Computed values

Li₃Sc₅Te₈ [R3̄m] by DFT (r2SCAN) -> volume 25.7 Å3/atom
PtICl [P1̄], (1̄11) facet by r²SCAN+rVV10 -> surface energy γ 0.18 J/m2
LiH₉C₅O₂ [P2₁/c] by r²SCAN+rVV10 -> position of the hole polaron level relative to the valence band edge 2.15 eV, E_ST (hole) 0.91 eV
Ga2S3 [C2/c] by the study of doping limits (r²SCAN, against HSE06's band edges) -> n-type dopability limit below the conduction-band minimum (CBM) 0.84 eV, Fermi-level limit for hole doping, measured upward from the top of the valence band 0.28 eV
Ga2AlP3 [I-4m2] by DFT (r2SCAN) -> enthalpy of formation -0.60 eV per atom
Zn₂SnSe₄ [I4̄2m] by DFT (r2SCAN) -> enthalpy of formation -0.65 eV per atom
Sr9In3O2 [P-3m1] by DFT (r2SCAN) (remark: with most of the surface rearranged) -> equilibrium crystal shape (ECS) elongation 1.07, particle flatness (Wulff model) 1, surface area fraction of the dominant form on the equilibrium crystal shape 37 %, ⟨γ⟩_Wulff 0.56 J/m2, energy of formation of a 5 nm nanocrystal -0.976 eV per atom, sphericity (Wulff construction) 0.96
NiAuIn [Imma] by DFT (r2SCAN) -> net spin moment 0.00 Bohr magnetons per atom